Computed values

We ran r²SCAN on Co2GaGe in P4/mmm and found that its mean Bader basin volume (Co) is 11.5 Å³, its mean Bader basin volume (Ga) is 11.8 Å³ and its mean Bader basin volume (Ge) is 12.5 Å³. When TlCuFeBr5 in C2/c is calculated with r2SCAN+U+rVV10, the mean Bader basin volume (Tl) is 31.2 Å³, the mean Bader basin volume (Cu) is 12.7 Å³, the mean Bader basin volume (Fe) is 14.0 Å³ and the mean Bader basin volume (Br) is 35.0 Å³. When ZnGa7 in Fm-3m is calculated with r²SCAN, the mean Bader basin volume (Zn) is 15.7 Å³ and the mean Bader basin volume (Ga) is 17.6 Å³. When BaRuV2O8 in P-3 is calculated with r²SCAN, the mean Bader basin volume (Ba) is 24.3 Å³, the mean Bader basin volume (Ru) is 10.4 Å³, the mean Bader basin volume (V) is 7.8 Å³ and the mean Bader basin volume (O) is 16.0 Å³. When Sc14MgZr in Amm2 is calculated with r²SCAN, the mean Bader basin volume (Sc) is 22.2 Å³, the mean Bader basin volume (Mg) is 28.7 Å³ and the mean Bader basin volume (Zr) is 51.5 Å³. When Sn2Mo15S19 in P6_3/m is calculated with r²SCAN, the mean Bader basin volume (Sn) is 26.8 Å³, the mean Bader basin volume (Mo) is 13.3 Å³ and the mean Bader basin volume (S) is 24.1 Å³. We ran r²SCAN on Ca2Pt3CuAs4 in P-4m2 and found that its mean Bader basin volume (Ca) is 13.9 Å³, its mean Bader basin volume (Pt) is 23.3 Å³, its mean Bader basin volume (Cu) is 14.4 Å³ and its mean Bader basin volume (As) is 19.3 Å³. We ran r²SCAN on Y3ZrAl8 in R3m and found that its mean Bader basin volume (Y) is 16.7 Å³, its mean Bader basin volume (Zr) is 19.1 Å³ and its mean Bader basin volume (Al) is 20.6 Å³. When IrSi3P2 in P1 is calculated with r²SCAN, the mean Bader basin volume (Ir) is 21.7 Å³, the mean Bader basin volume (Si) is 11.5 Å³ and the mean Bader basin volume (P) is 22.0 Å³. We ran r²SCAN on Ta2Ni3Ge in P6_3/mmc and found that its mean Bader basin volume (Ta) is 14.6 Å³, its mean Bader basin volume (Ni) is 12.0 Å³ and its mean Bader basin volume (Ge) is 14.1 Å³. When Fe5Pt4Au in P4/mmm is calculated with r²SCAN, the mean Bader basin volume (Fe) is 10.3 Å³, the mean Bader basin volume (Pt) is 17.8 Å³ and the mean Bader basin volume (Au) is 18.5 Å³. When Sr2NpZrO6 in C2/m is calculated with r2SCAN+U, the mean Bader basin volume (Sr) is 17.2 Å³, the mean Bader basin volume (Np) is 16.1 Å³, the mean Bader basin volume (Zr) is 10.1 Å³ and the mean Bader basin volume (O) is 14.9 Å³. We ran r²SCAN on Sr3Mg2Zn in P4/mmm and found that its mean Bader basin volume (Sr) is 24.5 Å³, its mean Bader basin volume (Mg) is 45.6 Å³ and its mean Bader basin volume (Zn) is 40.5 Å³. When Gd2Zr2O7 in C2/m is calculated with r²SCAN, the mean Bader basin volume (Gd) is 15.8 Å³, the mean Bader basin volume (Zr) is 11.9 Å³ and the mean Bader basin volume (O) is 18.5 Å³. We ran r²SCAN on Hf4ZnSnC2 in P-6m2 and found that its mean Bader basin volume (Hf) is 13.9 Å³, its mean Bader basin volume (Zn) is 23.6 Å³, its mean Bader basin volume (Sn) is 27.1 Å³ and its mean Bader basin volume (C) is 14.0 Å³. We ran r²SCAN on TaFeRuIr in Pmmm and found that its mean Bader basin volume (Ta) is 12.1 Å³, its mean Bader basin volume (Fe) is 10.6 Å³, its mean Bader basin volume (Ru) is 16.0 Å³ and its mean Bader basin volume (Ir) is 18.7 Å³. When LaSc2Co9 in R-3m is calculated with r²SCAN, the mean Bader basin volume (La) is 19.0 Å³, the mean Bader basin volume (Sc) is 10.8 Å³ and the mean Bader basin volume (Co) is 14.2 Å³. We ran r²SCAN on MnAu3Zn5 in P63/mcm and found that its mean Bader basin volume (Mn) is 12.4 Å³, its mean Bader basin volume (Au) is 21.6 Å³ and its mean Bader basin volume (Zn) is 12.4 Å³. We ran r2SCAN+U on NiHfF6 in Fm-3m and found that its mean Bader basin volume (Ni) is 8.7 Å³, its mean Bader basin volume (Hf) is 9.8 Å³ and its mean Bader basin volume (F) is 16.0 Å³. We ran r²SCAN on LaAg4Ga8 in I4/mmm and found that its mean Bader basin volume (La) is 22.9 Å³, its mean Bader basin volume (Ag) is 18.7 Å³ and its mean Bader basin volume (Ga) is 17.8 Å³. When C6H7ClN2O3 in P2_1/c is calculated with r2SCAN+rVV10, the mean Bader basin volume (C) is 9.2 Å³, the mean Bader basin volume (H) is 4.7 Å³, the mean Bader basin volume (O) is 14.8 Å³, the mean Bader basin volume (N) is 10.3 Å³ and the mean Bader basin volume (Cl) is 34.1 Å³. When Na4AgTeO6 in C2/c is calculated with r²SCAN, the mean Bader basin volume (Na) is 8.0 Å³, the mean Bader basin volume (Ag) is 17.4 Å³, the mean Bader basin volume (Te) is 8.8 Å³ and the mean Bader basin volume (O) is 15.0 Å³. We ran r²SCAN on Ba2Mg6Al3 in P-62m and found that its mean Bader basin volume (Ba) is 31.0 Å³, its mean Bader basin volume (Mg) is 15.5 Å³ and its mean Bader basin volume (Al) is 54.5 Å³. When VS2 in R-3m is calculated with r2SCAN+rVV10, the mean Bader basin volume (V) is 8.6 Å³ and the mean Bader basin volume (S) is 22.5 Å³. When ScMgIn in P3m1 is calculated with r²SCAN, the mean Bader basin volume (Sc) is 14.2 Å³, the mean Bader basin volume (Mg) is 9.0 Å³ and the mean Bader basin volume (In) is 43.2 Å³. When YCu2GaGe in P4/nmm is calculated with r²SCAN, the mean Bader basin volume (Y) is 15.6 Å³, the mean Bader basin volume (Cu) is 15.3 Å³, the mean Bader basin volume (Ga) is 17.0 Å³ and the mean Bader basin volume (Ge) is 19.8 Å³. We ran r²SCAN on Sc2NiAs in Amm2 and found that its mean Bader basin volume (Sc) is 11.5 Å³, its mean Bader basin volume (Ni) is 22.2 Å³ and its mean Bader basin volume (As) is 25.4 Å³. When Y3NiIr2Al3 in P-62m is calculated with r²SCAN, the mean Bader basin volume (Y) is 14.6 Å³, the mean Bader basin volume (Ni) is 26.1 Å³, the mean Bader basin volume (Ir) is 31.6 Å³ and the mean Bader basin volume (Al) is 11.4 Å³. When Zr3InN in P-1 is calculated with r²SCAN, the mean Bader basin volume (Zr) is 17.7 Å³, the mean Bader basin volume (In) is 27.8 Å³ and the mean Bader basin volume (N) is 12.3 Å³. We ran r2SCAN+rVV10 on Bi3Te2Se in P-3m1 and found that its mean Bader basin volume (Bi) is 29.7 Å³, its mean Bader basin volume (Te) is 38.2 Å³ and its mean Bader basin volume (Se) is 33.7 Å³. When KC6HO4Cl2·2H2O in P21/c is calculated with r2SCAN+rVV10, the mean Bader basin volume (K) is 19.8 Å³, the mean Bader basin volume (H) is 1.8 Å³, the mean Bader basin volume (C) is 7.0 Å³, the mean Bader basin volume (O) is 16.9 Å³ and the mean Bader basin volume (Cl) is 27.1 Å³. When K4(O2)F6 in P-1 is calculated with r²SCAN, the mean Bader basin volume (K) is 19.6 Å³, the mean Bader basin volume (O) is 10.9 Å³ and the mean Bader basin volume (F) is 18.0 Å³.